1. HfZrSn2Se8, two-dimensional (2D) nanosheet: PBEsol hole mass (harmonic mean over directions) 0.253 m_e
2. GeC7 (P-43m), +1% biaxial strain in the (001) plane, other dimensions held: GFN1-xTB (tight binding) hole mass (harmonic mean over directions) 0.466 m_e, energy relative to the unstrained cell 4.015 meV/atom, mean in-plane stress, positive in tension 8.842 GPa
3. Zn6S5Se (#156): AM05 hole mass (harmonic mean over directions) 0.416 m_e
4. KBiZr2O6 (C2/m), +0.75% biaxial strain in the (010) plane: PBE hole mass (harmonic mean over directions) 0.707 m_e, energy relative to the unstrained cell 0.990 meV/atom, mean in-plane stress, positive in tension 1.136 GPa
5. SnGeBi4Te8, two-dimensional (2D) nanosheet, biaxial in-plane strain ε = +1.2%: PBE (remark: doubtful) hole mass (harmonic mean over directions) 0.720 m_e
6. alpha-AlF3 (R-3c): rSCAN (remark: doubtful) hole mass (harmonic mean over directions) 5.216 m_e
7. ordered AlAs0.625Sb0.375 (#8): vdW-DF-cx hole mass (harmonic mean over directions) 0.217 m_e
8. GeSn2N4 (#11), +3.6% [100]/[010] shear strain: r2SCAN+D3(BJ) (remark: doubtful) hole mass (harmonic mean over directions) 6.562 m_e
9. Ce3HfO8 (#123), under 3 GPa pressure: PBE (remark: doubtful) hole mass (harmonic mean over directions) 1.487 m_e
10. matlockite-type BaFI, under uniaxial strain of -1.5% in the [110] direction: PBEsol (remark: doubtful: it relaxed to a cell whose proportions differ from the given one's by over 8%) hole mass (harmonic mean over directions) 0.842 m_e, energy relative to the unstrained cell 1.007 meV/atom, uniaxial stress, positive in tension -0.739 GPa
11. NbSe2Br2 (C2/m), +1.2% biaxial strain in the (001) plane: PBE (remark: doubtful) hole mass (harmonic mean over directions) 1.584 m_e
12. BiInGa2O6 (R3): r2SCAN hole mass (harmonic mean over directions) 2.295 m_e
13. CsLuTi2O6 (#38), under 1.5 GPa pressure: AM05 hole mass (harmonic mean over directions) 1.512 m_e
14. NaN3 (#12), under 4.5 GPa pressure: PBEsol+D3(BJ) hole mass (harmonic mean over directions) 2.293 m_e
15. Hf3Se5S, two-dimensional (2D) nanosheet, biaxial in-plane strain ε = +1.6%: PBE hole mass (harmonic mean over directions) 0.203 m_e, energy relative to the unstrained cell 4.385 meV/atom, mean in-plane stress, positive in tension 1.261 N/m
16. TiSnS4 (#164), in the HfSnS4 lattice: PBE hole mass (harmonic mean over directions) 0.858 m_e
17. SnGeSi2O8 (Cmm2), -3% biaxial strain in the (001) plane: r2SCAN hole mass (harmonic mean over directions) 1.320 m_e, energy relative to the unstrained cell 26.43 meV/atom, mean in-plane stress, positive in tension -15.72 GPa
18. ordered W0.75Mo0.25Se2 (#25), (010) plane strained biaxially by +0.75%: PBE+D3(BJ) hole mass (harmonic mean over directions) 0.820 m_e, energy relative to the unstrained cell 1.419 meV/atom, mean in-plane stress, positive in tension 1.684 GPa
19. Ge2SnN4 (#6): LAK (remark: doubtful) hole mass (harmonic mean over directions) 2.001 m_e
20. CsCl-type KI: PBE hole mass (harmonic mean over directions) 0.889 m_e
21. ordered Cd0.2Zn0.8Te (#119), under uniaxial strain of +0.5% in the [001] direction: PBE hole mass (harmonic mean over directions) 0.192 m_e
22. PbTe2O5 (#14): PBE+rVV10L hole mass (harmonic mean over directions) 2.271 m_e
23. LaZrNO2 (#51), under 10 GPa pressure: revPBE (remark: doubtful) hole mass (harmonic mean over directions) 0.606 m_e
24. LaYLu2O6 (#6): SCAN hole mass (harmonic mean over directions) 1.157 m_e
25. Na3Li3CdBr8 (#12): PW91 (remark: doubtful) hole mass (harmonic mean over directions) 1.545 m_e
26. Pb2AlTaO6 (P4/mmm): LDA hole mass (harmonic mean over directions) 0.467 m_e
27. BaSrZr2O6 (#44), under 20 GPa pressure: PBEsol (remark: doubtful) hole mass (harmonic mean over directions) 0.803 m_e
28. W3MoSe6Te2 (#25), under uniaxial strain of -1% in the [001] direction: PBE+D3(BJ) (remark: doubtful) hole mass (harmonic mean over directions) 0.601 m_e
29. ZnSe, (001) plane strained biaxially by +3.6%: r2SCAN hole mass (harmonic mean over directions) 0.279 m_e, energy relative to the unstrained cell 13.09 meV/atom, mean in-plane stress, positive in tension 2.641 GPa; vs observed: unstrained ZnSe (zincblende, F-43m): hole mass = 0.6 m_e (300 K)
30. inverse spinel MgGa2O4 (Imma): r2SCAN hole mass (harmonic mean over directions) 0.952 m_e
31. GeO2 (C2221): PBE (remark: doubtful) hole mass (harmonic mean over directions) 3.752 m_e
32. ScIn2AlO6 (#8), (010) plane strained biaxially by +1%: LDA (remark: doubtful) hole mass (harmonic mean over directions) 2.799 m_e